When KNbO3 crystallized in a perovskite lattice (+2% biaxially strained (110) film, Cm structure) is calculated with r2SCAN+rVV10 (remark: not checked against measurements; functionals give different space groups; one mode may be slightly unstable), the ⟨K–X⟩ bond length is 2.849 Å, the shortest K bond length is 2.757 Å, the effective number of neighbours coordinating potassium is 11.7, the largest potassium shift from the ideal position is 0.13 Å, the ⟨Nb–X⟩ bond length is 1.963 Å and the shortest Nb bond length is 1.871 Å.